DFT results

According to transition-state theory on r2SCAN+rVV10 with PBEsol's prefactor, a single Ni adatom on one layer of pseudomorphic Ni on Cu(111) (remark: not checked against measurements; the added element's arrangement is assumed) has a jump rate per path along the easiest diffusion direction at 25 °C of 1.6e+10 s⁻¹ and a jump rate per path along the easiest diffusion direction at 100 °C of 4.6e+10 s⁻¹.
At the transition-state theory on RPBE with r2SCAN+rVV10's prefactor level, an isolated Cu adatom on Ru(0001) (remark: the same calculation in r2SCAN+rVV10 missed its lab check on barriers; only a scale, as the barrier is under 3 kT) shows a jump rate per path along the easiest diffusion direction at 250 °C of 2.1e+11 s⁻¹ and a jump rate per path along the easiest diffusion direction at 400 °C of 3.5e+11 s⁻¹.
According to transition-state theory on RPBE with PBEsol's prefactor, an isolated Ru adatom on Mo(100) (remark: the same calculation in r2SCAN+rVV10 missed its lab check on barriers) has a jump rate per path along the easiest diffusion direction at 25 °C of 1.5e-06 s⁻¹, a jump rate per path along the easiest diffusion direction at 100 °C of 0.0065 s⁻¹, a jump rate per path along the easiest diffusion direction at 250 °C of 92 s⁻¹ and a jump rate per path along the easiest diffusion direction at 400 °C of 18000 s⁻¹.